[r2SCAN+rVV10] amorphous phase of GeSe2, one Xe atom, at rest in the deepest energy well of a single cell, centered 3.56 Å from the closest atom of the undisturbed matrix, with a closest contact of 3.78 Å between Xe and Se (remark: a learned potential made the glass): highest harmonic frequency from the guest-only partial Hessian = 60 cm⁻¹, ω_harm of the guest (2nd highest mode, fixed host) = 40 cm⁻¹, ω_harm of the guest (3rd highest mode, fixed host) = 20 cm⁻¹
[r2SCAN+rVV10] amorphous ZrSiO4, one N2 molecule, at one cell's lowest site, centred 2.71 Å from the nearest atom of the undisturbed glass, closest contact N to Zr 2.51 Å, at rest (remark: a learned potential made the glass; bonds of the glass change): highest harmonic frequency from the guest-only partial Hessian = 2500 cm⁻¹, ω_harm of the guest (2nd highest mode, fixed host) = 280 cm⁻¹, ω_harm of the guest (3rd highest mode, fixed host) = 220 cm⁻¹, guest harm. vib. freq. (4th highest, glass fixed) = 180 cm⁻¹, guest harm. vib. freq. (5th highest, glass fixed) = 160 cm⁻¹, guest harm. vib. freq. (6th highest, glass fixed) = 110 cm⁻¹
[r2SCAN+rVV10] amorphous phase of Y2Si2O7, one N2 molecule, at one cell's bottleneck, in a ring of 2 Y, 3 Si and 5 O atoms, centred 1.1 Å from the nearest atom of the undisturbed glass, closest contact N to O 2.23 Å, at the transition state (remark: a learned potential made the glass; bonds of the glass change; a lower path may be missing): highest harmonic frequency from the guest-only partial Hessian = 2440 cm⁻¹, ω_harm of the guest (2nd highest mode, fixed host) = 420 cm⁻¹, ω_harm of the guest (3rd highest mode, fixed host) = 390 cm⁻¹, guest harm. vib. freq. (4th highest, glass fixed) = 340 cm⁻¹, guest harm. vib. freq. (5th highest, glass fixed) = 310 cm⁻¹
[r2SCAN+rVV10] amorphous phase of CaMgSi2O6, one triplet O2 molecule, at one cell's bottleneck, in a ring of 2 Ca, 4 Si and 6 O atoms, centred 1.47 Å from the nearest atom of the undisturbed glass, closest contact O to O 2.34 Å, at the transition state (remark: a learned potential made the glass; bonds of the glass change; the search can miss sites where the gas takes an electron or reacts): highest harmonic frequency from the guest-only partial Hessian = 1480 cm⁻¹, ω_harm of the guest (2nd highest mode, fixed host) = 300 cm⁻¹, ω_harm of the guest (3rd highest mode, fixed host) = 290 cm⁻¹, guest harm. vib. freq. (4th highest, glass fixed) = 160 cm⁻¹, guest harm. vib. freq. (5th highest, glass fixed) = 100 cm⁻¹
[r2SCAN+rVV10] amorphous phase of Sc2O3, one Kr atom, at rest in the deepest energy well of a single cell, centered 0.6 Å from the closest atom of the undisturbed matrix, with a closest contact of 2.86 Å between Kr and Sc (remark: a learned potential made the glass; bonds of the glass change): highest harmonic frequency from the guest-only partial Hessian = 140 cm⁻¹, ω_harm of the guest (2nd highest mode, fixed host) = 100 cm⁻¹, ω_harm of the guest (3rd highest mode, fixed host) = 90 cm⁻¹
[r2SCAN+rVV10] amorphous phase of GeS2, one HF molecule, at rest in the deepest energy well of a single cell, centered 3.19 Å from the closest atom of the undisturbed matrix, with a closest contact of 2.21 Å between H and S (remark: a learned potential made the glass): highest harmonic frequency from the guest-only partial Hessian = 3540 cm⁻¹, ω_harm of the guest (2nd highest mode, fixed host) = 600 cm⁻¹, ω_harm of the guest (3rd highest mode, fixed host) = 480 cm⁻¹, guest harm. vib. freq. (4th highest, glass fixed) = 130 cm⁻¹, guest harm. vib. freq. (5th highest, glass fixed) = 80 cm⁻¹, guest harm. vib. freq. (6th highest, glass fixed) = 50 cm⁻¹
[r2SCAN+rVV10] amorphous phase of Al3O3N, one Ne atom, at one cell's bottleneck, in a ring of 5 Al, 1 N and 4 O atoms, centred 1.07 Å from the nearest atom of the undisturbed glass, closest contact Ne to Al 2.10 Å, at the transition state (remark: a learned potential made the glass; bonds of the glass change): highest harmonic frequency from the guest-only partial Hessian = 430 cm⁻¹, ω_harm of the guest (2nd highest mode, fixed host) = 280 cm⁻¹
[r2SCAN+rVV10] amorphous phase of La2Si2O7, one H2O molecule, at rest in the deepest energy well of a single cell, centered 2.14 Å from the closest atom of the undisturbed matrix, with a closest contact of 1.52 Å between H and O (remark: a learned potential made the glass; bonds of the glass change; for the intact gas, which may also react with the glass; a lower site may be missing): guest harm. vib. freq. (7th highest, glass fixed) = 340 cm⁻¹, guest harm. vib. freq. (8th highest, glass fixed) = 300 cm⁻¹, guest harm. vib. freq. (9th highest, glass fixed) = 260 cm⁻¹